Simulation summary

Crystal; Space group; Case; Functional; Remark; Result
KSrRhNbO6; Fddd; (113) surface; DFT-PBEsol; -; surface energy σ 1.10 J m⁻²
tetragonal strontium antimonide (Sr₂Sb); I4/mmm, No. 139; (001) slab; r2SCAN+rVV10; -; work function 1.91 eV
TcCo3; P63/mmc; -; DFT (r2SCAN); -; net spin moment 0.00 Bohr magnetons per atom
Gd2MoO5; C2/m; -; DFT (r2SCAN); -; cell volume per atom 13.7 Å³/atom
orthorhombic hafnium manganese boride (HfMnB₄); Pbam, No. 55; -; DFT (r2SCAN); -; incompressibility 242 GPa
monoclinic yttrium scandium zirconium phosphide (Y₂Sc₂ZrP₃); P2₁/m, No. 11; -; DFT (r2SCAN); -; cell volume per atom 20.2 Å³/atom
Co2SiB; P21; (001) surface; DFT (r2SCAN); -; surface energy σ 2.11 J m⁻²
orthorhombic Bi2Se3; Pnma; -; G0W0 from r2SCAN (with r2SCAN's spin-orbit coupling added); -; "minimum vertical band gap from one-shot GW with spin-orbit coupling 1.01 eV; calculated offset of the smallest direct gap above the band gap in G0W0 with SOC 0.00 eV"
rhombohedral intermetallic Fe₆Co₂Al; R-3, No. 148; -; DFT (r2SCAN); -; "shear modulus μ 95 GPa; Young's modulus 241 GPa"
triclinic calcium silver tungsten sulfide (CaAg₂WS₄); P-1, No. 2; -; DFT (r2SCAN); -; "ρ 5.65 g/cm^3; energy relative to the most stable decomposition products 42 meV/atom; cohesive energy 4.41 eV per atom"
triclinic strontium magnesium oxide (Sr₂Mg₃O₅); P-1, No. 2; -; DFT (r2SCAN); -; net spin moment 0.00 Bohr magnetons per atom
monoclinic magnesium manganese vanadium oxide (Mg₁₇Mn₃V₅O₂₅); Cm, No. 8; -; r2SCAN+U; -; "site magnetic moment (max.) 4.17 Bohr magnetons; μ0M 0.00 T; lowest energy among non-FM spin configurations, referenced to FM -137 meV per magnetic atom"
cubic Lu(BH₄)₃; Fm-3c, No. 226; -; DFT (r2SCAN); -; "shear modulus μ 22 GPa; Young's modulus 54 GPa"
tetragonal titanium boride (Ti₂B); I4/mcm, No. 140; -; DFT (r2SCAN); -; "shear modulus μ 98.8 GPa; Young's modulus 247 GPa"
tetragonal CuBeAlWN₄; I-4, No. 82; -; hybrid DFT (HSE06); -; calculated bandgap 2.94 eV
orthorhombic neodymium copper manganese telluride (NdCuMnTe₃); Cmcm, No. 63; -; hybrid DFT (HSE06); 4f levels left out; calculated direct band gap 1.11 eV
orthorhombic silver manganese vanadium selenide (AgMnVSe₄); Imma, No. 74; -; r2SCAN+U; -; net spin moment 0.72 Bohr magnetons per atom
monoclinic ordered Sn₀.₅Ge₀.₅S; P2₁, No. 4; (102) slab; DFT (r2SCAN); -; surface energy σ 0.27 J m⁻²
tetragonal Cs₄SiBr₃; P-42m, No. 111; -; DFT (r2SCAN); -; formation energy per atom -1.52 eV per atom
ZnTi2GeS6; Cm; -; r2SCAN+rVV10; -; formation energy per atom -1.03 eV per atom
Mn2SiTe4; I-4; -; r2SCAN+rVV10; -; "site magnetic moment (max.) 4.33 Bohr magnetons; μ0M 0.00 T; lowest energy among non-FM spin configurations, referenced to FM -73 meV per magnetic atom"
Nb12WMn3; Fm-3; -; DFT (r2SCAN); -; "ρ 8.72 g/cm^3; energy relative to the most stable decomposition products 20 meV/atom; cohesive energy 5.93 eV per atom; Fermi-level density of states 0.74 per eV per atom"
monoclinic calcium silver copper chloride (CaAgCuCl₄); Cm, No. 8; -; DFT (r2SCAN); -; cell volume per atom 23.8 Å³/atom
monoclinic copper iridium oxide (CuIrO₃); P2/m, No. 10; -; DFT (r2SCAN); -; "ρ 9.00 g/cm^3; energy relative to the most stable decomposition products 82 meV/atom; cohesive energy 4.70 eV per atom; Fermi-level density of states 0.34 per eV per atom"
MgNi2Pd9Te2; P4/mmm; -; DFT-PBEsol; -; "shear modulus μ 46 GPa; Young's modulus 126 GPa"
trigonal iron titanium sulfide (Fe₂TiS₄); P-3m1, No. 164; -; DFT (r2SCAN); -; "energy lowering from the most stable collinear to a spiral spin structure 0.0 meV per magnetic atom; spin rotation per unit length along the spiral propagation direction 0 ° per nm; canting angle from collinear alignment of the spin spiral's closest spins that rotate relative to each other 0.00 deg"
tetragonal SrLaFeTcO₆; P4/mmm, No. 123; -; r2SCAN+U; -; incompressibility 183 GPa
trigonal SbSiTe₄; P-3, No. 147; -; r2SCAN+rVV10; -; calculated bandgap 0.28 eV
La5P3Te; R3m; -; hybrid DFT (HSE06); -; "ρ 5.39 g/cm^3; energy relative to the most stable decomposition products 29 meV/atom"
monoclinic K₂Nb₃SbO₁₁; C2, No. 5; -; DFT (r2SCAN); -; calculated bandgap 3.24 eV
monoclinic copper aluminum oxide (CuAl₃O₆); Cm, No. 8; -; DFT (r2SCAN); -; "site magnetic moment (max.) 1.06 Bohr magnetons; μ0M 0.00 T; lowest energy among non-FM spin configurations, referenced to FM -4 meV per magnetic atom"
MoIrAl3; Cmcm; -; DFT (r2SCAN); -; cell volume per atom 14.3 Å³/atom